Computed values

Compound & Space group & Method & Least principal strain coefficient in a field along the polar axis [pC/N] & Largest coupling of a shear thickness vibration [%] & Largest transverse coefficient e31,f of a clamped film [C/m²] & Largest harvesting figure e31,f²/ε [GPa] \\
\hline
KMgAsO4 & P63 & DFT-r2SCAN & -2.2 & 3.8 & 0.30 & 1.4 \\
Na3PO4 & Pmn21 & DFT-PBEsol & -7.5 & 14.1 & 0.56 & 6.5 \\